Calculated properties

Cu1 P1 Sr1 [P6₃/mmc], Cu-site Ni (NiCu), with 25% nickel; DFT-PBEsol; density of states within about 0.4 eV of the Fermi level: 0.286 states/eV per atom
ordered RuGe₀.₅Si₀.₅ [P4/mmm], Si-site As (AsSi), with 25% arsenic; DFT-PBEsol; density of states within about 0.4 eV of the Fermi level: 0.250 states/eV per atom
Fe1 Pt3 [P4/mmm], Pt-site Cu (CuPt) (site 1 of 2), 1 in every 24 substituted; DFT-PBE; density of states within about 0.4 eV of the Fermi level: 0.932 states/eV per atom; net spin moment of the cell: 0.000 μB; largest spin moment on one atom: 3.337 μB
Mo2 Te8 Ti1 W1 [Pmm2], neutral Te vacancy (VTe) (next to 1 Mo and 2 Ti), 24-site supercell; DFT (LDA); density of states within about 0.4 eV of the Fermi level: 0.262 states/eV per atom